Simulation summary

PET-MAD-S 1.6 (machine-learned potential) gives Al5As4Sb (I-4m2) a volume of 24 Å³ per atom. PBE+D3(BJ) gives O4VW (P-6m2) a volume of 11 Å³ per atom. PBEsol predicts that C3Zr4 (R-3m) has a calculated band gap of 0.0 eV. PBE gives InGaP2 (Cm) a mean distance from the P site to its 4 nearest neighbours of 2.485 Å. LDA (VWN)+SOC predicts that In (Im-3m) has a density of states within about 0.2 eV of the Fermi level of 0.466 states/eV per atom and a mean Fermi velocity of 14.61 10⁵ m/s. PET-OMat-S (machine-learned potential) predicts that Al2InN7Sc4 (R3m) (+1.5% [1-100] uniaxial strain, lateral dimensions fixed) has an energy relative to the unstrained cell of 2.925 meV/atom and a uniaxial stress, positive in tension of 5.606 GPa. In experiments on unstrained BTi (Pnma), the band gap is 0 eV (a metal, no gap). LDA gives BTi (Pnma) ((001) biaxial strain, ε = +0.5%) a calculated band gap of 0.0 eV. PBEsol predicts that zinc-blende CGe (F-43m) ((001) biaxial strain, ε = +2%) has a volume of 12 Å³ per atom. GW (G0W0 from PBE) gives cubic CdF3Rb (Pm-3m) a calculated smallest direct gap of 7.859 eV. PET-OMAD-S (machine-learned potential) gives Ti3NbN4 (Cmmm) a formation energy of -1.8 eV per atom. r²SCAN0 gives AlH4Tl (I4/mcm) a calculated smallest direct gap of 1.538 eV. MACE-MPA-0 (machine-learned potential) gives CoGeIr (P63/mmc) a bulk modulus of 273 GPa.